Calculated properties

[r²SCAN] amorphous InGaZnO4, O atom (bonded to 1 Ga and 3 Zn; 3.71 Å from the defect) at interstitial H (charge +1; as a hydroxyl; nearest metals Zn at 2.3 Å, Ga at 2.5 Å, Zn at 2.6 Å, Ga at 2.7 Å and Zn at 3.4 Å) (remark: not checked against measurements; a learned potential made the glass; without the cell's charged background, about 0.2 eV higher per unit of positive charge; with the core hole its sign may differ): initial-state contribution to the O 1s binding energy shift from the average over O atoms in the defect-free film = 0.47 eV, initial-state chemical shift of the O 1s XPS binding energy from the same atom's defect-free value = 0.12 eV